At the HSE06-D3//r²SCAN+rVV10 level, Cl2 adsorbed on Si(100)-(2×1), with one F on each dimer atom (coverage 0.85 per nm², reacted: split into 2 × Cl (on Si), 1 Cl-Cl bond opened) (remark: not checked against measurements; other products may be lower) shows a reactive adsorption energy from the gas (negative if exothermic) of -3.72 eV.